DFT results

DFT-r2SCAN predicts that K2O8P2Pa (space group P-3, No. 147) has a size of the spin moment per protactinium atom with spin-orbit interaction included of 0.77 μB and a net spin moment with SOC of 0.95 μB per formula unit.
DFT-r2SCAN gives F6PtRb (space group P-1, No. 2) an average Bader volume per Rb atom of 25.0 Å3, an average Bader volume per Pt atom of 11.1 Å3 and an average Bader volume per F atom of 14.9 Å3.